Calculated properties

With harmonic free energies on RPBE//rev-vdW-DF2, we obtain for H adlayer on the Ir(100) surface (cell cross-section 1.19 nm^2) (remark: rough, and ignores reactions) an equilibrium surface coverage at 200 °C under 10 Pa of H<sub>2</sub> of 13.4 per nm², an equilibrium surface coverage at 300 °C under 10 Pa of H<sub>2</sub> of 0.0 per nm² and an equilibrium surface coverage at 400 °C under 10 Pa of H<sub>2</sub> of 0.0 per nm².